Crystal & Symmetry & System & Functional & Remark & Result \\
\hline
clean (100) surface of MgO & - & surface Mg atom (bonded to 5 O, and to F of the adsorbate; 2.2 Å below the adsorbate-free surface's top heavy atom) beside reacted CF2 (split into CO (with O from the slab, on Mg) and 2 × F (on Mg)), adsorption density 0.71 nm⁻² & HSE06 ΔSCF on r2SCAN+rVV10 geometries & its lab check passed, but had no case like this; its calibration, in a metal, may not carry over; other products may be lower & magnesium 2p3/2 ionisation energy referred to the adsorbate-free surface's vacuum level after calibration against a single measured line 53.48 eV \\
amorphous In-Ga-Zn-O (In:Ga:Zn = 2:1:3) & - & O atom (bonded to 2 In and 1 Zn; 3.54 Å from the defect) at an O vacancy (charge 0; the missing O was bonded to 1 In, 2 Ga and 1 Zn; nearest metals Ga at 1.5 Å, In at 1.9 Å, Zn at 2.0 Å, Ga at 2.4 Å and In at 3.2 Å) & LAK on r2SCAN geometries & such values missed their lab check; a learned potential made the glass & oxygen-17 quadrupolar coupling C_Q -4.18 MHz \\
O-enriched TiN(001)/monoclinic HfO2(010)/TiN(001) heterostructure (O excess of 3.7 nm⁻²) & - & Hf atom (bonded to 6 O at 2.06 to 2.19 Å; 2.6 Å from the defect's centre; 2.9 Å into the monoclinic HfO2(010) from the electrode's outer plane) at interstitial H (2.2 Å into the monoclinic HfO2(010) from the electrode's outer plane) in a stack & PBEsol ΔSCF on r2SCAN geometries & atoms' shifts narrowly missed their lab check; one small model of the interface; the oxide's binding energies are probably too high & ΔBE (Hf 4f, Fermi-referenced solid minus vacuum-referenced HfF4 gas) -8.22 eV \\
clean silicon (100) with p(2×2) buckled dimers versus amorphous HfO2 with OH groups at a density of 6.7 nm⁻² & - & initial uptake of AsH3 with no inhibitor, partial pressure of the precursor: 10 Pa & transition-state theory on r2SCAN+rVV10 (no better than guessing on published processes) & this method missed its lab check on sticking probabilities; first steps on ideal surfaces, not a film's selectivity; one patch of a glass that a learned potential made; the limits are for a further step that takes 1 s or no time; this approach missed its lab check on selectivity; uptake on HfO2 may be too low & lower bound on log10 of the uptake rate on bare silicon relative to HfO2 at 400 °C 4.9; lower bound on log10 of the uptake rate on bare silicon relative to HfO2 at 500 °C 3.7; lower bound on log10 of the uptake rate on bare silicon relative to HfO2 at 600 °C 1.9; upper bound on log10 of the ratio of the uptake rate on bare Si to that on HfO2 at 400 °C 17.0; upper bound on log10 of the ratio of the uptake rate on bare Si to that on HfO2 at 500 °C 14.3; upper bound on log10 of the ratio of the uptake rate on bare Si to that on HfO2 at 600 °C 13.7 \\
a single Cu adatom on two layers of pseudomorphic Co on Cu(111) & - & - & transition-state theory on RPBE with PBEsol's prefactor & not checked against measurements; the added element's arrangement is assumed; only a scale, as the barrier is under 3 kT & per-path rate constant for hopping in the lowest-barrier direction at 25 °C 1e+11 s⁻¹; per-path rate constant for hopping in the lowest-barrier direction at 100 °C 1.9e+11 s⁻¹; per-path rate constant for hopping in the lowest-barrier direction at 250 °C 3.7e+11 s⁻¹; per-path rate constant for hopping in the lowest-barrier direction at 400 °C 5.4e+11 s⁻¹ \\
Ru & P63/mmc, no. 194 & migration of the Cl interstitial, rate-limiting transition state for 3D diffusion, Cl adjacent to 7 Ru & r2SCAN & - & QTAIM atomic charge q(Cl) -0.58 e; Bader atomic volume of chlorine 10.9 Å3 \\
amorphous-phase InGaZnO4 & - & In atom (neighbours O at 2.04, 2.11 and 2.12 Å; H at 1.71 Å; nearest metal In at 3.23 Å; 1.71 Å from the defect) at an O vacancy holding one H (charge -1; as H on metal; the missing O was bonded to 3 In and 1 Zn; nearest metals Zn at 1.6 Å, In at 1.9 Å, In at 2.4 Å, In at 2.4 Å and Ga at 3.5 Å) & r2SCAN ΔSCF & not checked against measurements; a learned potential made the glass; metals trap two of the electrons, and in HSE06 such forms are almost never as stable as charge +1; without the cell's charged background, about 0.2 eV higher per unit of positive charge & In 3d core-level binding energy shift relative to the In average in the defect-free film 0.11 eV \\
low-k organosilicate glass (SiCOH) with a 1:3 CH3:Si ratio (Si30C10O55H30 supercell) & - & reaction Si-CH3 + H2O → Si-OH + CH4 of one molecule with one Si-CH3 bond, at one 1.83 Å bond picked for a low transition state, with the attacked Si bonded to 3 O and 1 C, and the leaving C to 3 H and 1 Si at angles of 110°, 111° and 112° to the bond, before the molecule comes & r2SCAN+rVV10 & the glass is a bond-switching model & attacked-Si Bader charge 3.15 e; QTAIM charge of the leaving C atom -0.73 e \\
nitrogen incorporated in place of oxygen in an amorphous In-Ga-O network (In-to-Ga ratio of 1 to 1) & - & O site, originally CN = 4 with r(O–Ga) = 1.82, 2.01 Å and r(O–In) = 2.16, 2.20 Å, EC − EF = 0, w.r.t. ½N2 and ½O2 & HSE06 & a learned potential made the glass; not checked against measurements, and a related check on crystals missed; a single hole may be bound too weakly; one site in one model & formation energy of the defect in the 0 charge state 4.79 eV \\
the B20 CoSi(001) / 4 atomic planes of bcc Ta(110) / B20 CoSi(001) junction & - & listed from the bottom up, matched at 5:12:5 surface cells, strained by up to 3.2%, each crystal's close-packed rows turned from the last one's by 8° then 8° & PBEsol + Landauer transport & the same calculation in r2SCAN missed its lab check on sharp joins of pure metals; an idealized interface; sensitive to the cell, as the crystal has few channels; its magnetic state is unsure & specific resistance 40.6 fΩ m²; 1 − T̄ (T̄ = mean electron transmission probability) 74.7 %; area-normalized Landauer conductance 0.01841 ×10¹⁵ S/m² \\
MoSi2(110) surface step SiCl3(a) → SiCl2(a) + Cl(a) (tetragonal phase, Mo/Si-terminated) & - & - & harmonic transition-state theory on RPBE//rev-vdW-DF2 & - & log10(kf/s⁻¹) at 200 °C 13.0; log10(kf/s⁻¹) at 300 °C 13.1; log10(kf/s⁻¹) at 400 °C 13.1; log₁₀(k_−1/s⁻¹), reverse step, per site with θ = 1 for each reacting adsorbate, T = 300 °C 10.0 \\
anatase TiO2 & - & Fe-on-Ti substitution (FeTi), charge 0, spin 2, about D2d symmetry, nucleus: O with 3 Ti at 1.88 to 2.01 Å, 4.27 Å from the atom with the most spin, mean of 4 alike & r2SCAN on HSE06 geometries & - & ¹⁷O nuclear quadrupole coupling e²Qq/h -1.03 MHz; integrated spin magnetization in the atom's Voronoi volume 0.003 electrons \\
Mo2C & Pbcn, no. 60 & migration of the H interstitial & RPBE on rescaled r2SCAN geometries & not checked against measurements & classical migration barrier in the [001] direction (no zero-point correction) 0.54 eV; diffusion barrier along [001] with r2SCAN zero-point correction 0.61 eV \\
polar orthorhombic (Pca21) ZrO2 with Ge on 6.25% of the cation sites & - & stress-free, one quasi-random Zr30Ge2O64 cell & HSE06 & not checked against measurements & bulk modulus (Voigt–Reuss–Hill average) 181 GPa; Hill-averaged shear modulus 86 GPa \\
Sc & P63/mmc, no. 194 & slip by 1/3[2-1-10] on the (0001) plane & LDA on r2SCAN geometries & not checked against measurements & unstable stacking fault energy γ_usf with relaxation only normal to the slip plane 438 mJ/m² \\
gas-phase formation of WO(SiHCl2)Cl3 and HCl from WOCl4 and SiH2Cl2 by silylation & - & - & ωB97M-V//ωB97X-D3(BJ) (ωB97X-V for some structures) & not checked against measurements & 298 K activation enthalpy for the singlet channel measured from the separated-reactant asymptote 145.9 kJ mol⁻¹ \\
tetragonal BaTiO3 & - & C-on-O substitution (CO), Wyckoff 2c, CN = 2 (Ti), d_avg = 1.99 Å & DD-RSH-CAM & the perfect host is probably unstable at 0 K & nearest-neighbor C-O distance (charge state +4) 1.26 angstrom; distance of the C atom from the lattice site, charge +4 0.93 angstrom; nearest-neighbor C-Ti distance (charge state -2) 1.88 angstrom; distance of the C atom from the lattice site, charge -2 0.03 angstrom \\
Ta & Im-3m, no. 229 & freestanding 0.48 nm thick membrane with (111) surface orientation, made, 5 monolayers, 300 K, transport along [10-1] & RPBE on rescaled r2SCAN geometries & not checked against measurements; functionals differ widely on its moments & Sharvin conductance per unit width with EF shifted by -0.2 eV 4.73 G₀/nm; Sharvin conductance per unit width with EF shifted by -0.1 eV 4.11 G₀/nm; Sharvin conductance per unit width with EF shifted by +0.1 eV 4.95 G₀/nm; Sharvin conductance per unit width with EF shifted by +0.2 eV 4.81 G₀/nm \\
CH3CH(CH3)OH* → CH3CH(CH3)O* + H* on Rh(111) precovered with 9.9 CO/nm² & - & cell cross-section 1.01 nm^2 & RPBE//rev-vdW-DF2 & - & Ea,app (from the gas-phase reactant) 2.51 eV; ETS(covered) − ETS(clean), both relative to the gas phase 1.49 eV \\
SiH2Br2 adsorbed on Mo(321) & - & - & detailed balance with unit sticking on r2SCAN+rVV10//rev-vdW-DF2 & the same calculation in rev-vdW-DF2 missed its lab check on binding energies; some starts fell apart, so it may be short-lived & common logarithm of the desorption rate coefficient k_des in s⁻¹ at 200 °C 4.6; common logarithm of the desorption rate coefficient k_des in s⁻¹ at 300 °C 6.5; common logarithm of the desorption rate coefficient k_des in s⁻¹ at 400 °C 7.9 \\
argutite (GeO2) & - & F–vacancy defect pair (FO–VGe), charge -2, spin 1/2, about Cs symmetry, nucleus: O with 2 Ge at 1.91 Å, with the most spin & r2SCAN on HSE06 geometries & - & ¹⁷O nuclear quadrupole coupling e²Qq/h -11.0 MHz; integrated spin magnetization in the atom's Voronoi volume 0.779 electrons \\
otherwise bare Si(001)-2×1 with one Ga atom in the nearest like top site that isn't bonded to the site & - & reaction H* + H* → H2(g) (recombinative desorption) at neighbouring atoms of two dimers in one row (Si-H and Si-H), periodic surface cell, 2.36 nm² & HSE06-D3(BJ)//r2SCAN+rVV10 & r2SCAN+rVV10 missed its lab check on barriers; a bare dimer is flat rather than buckled in some state & energy barrier 2.21 eV; Ea,rev (from adsorbed products) 0.10 eV \\
o-HfO2 & Pca21, no. 29 & Au interstitial (Au_i) & r2SCAN with HSE06 band edges & a lower state may be missing; the carriers may be the host's own & zero-phonon line energy E_ZPL for capture of an electron by the defect with charge 0 3.06 eV; E_rel (e⁻ capture at q = 0) 1.09 eV; mean energy of the phonons coupled to electron capture by a center of charge 0 59 meV; classical nonradiative multiphonon (NMP) barrier for electron capture in charge state 0 0.89 eV; FWHM at 300 K of the luminescence from electron capture by a centre of charge 0 0.66 eV \\
Ir(111), with a quarter layer of O in fcc hollows (2×2), after adsorbing 7.9 Cl per nm² & - & reaction 1/2 Cl2(g) → Cl(surface), 1.02 nm² cell & rev-vdW-DF2//r2SCAN+rVV10 & r2SCAN+rVV10 missed its lab check & ΔEr averaged over coverage from 0 to this value -1.18 eV; average ΔE of reaction over the coverage range from 3.9 per nm² to the present coverage -0.85 eV \\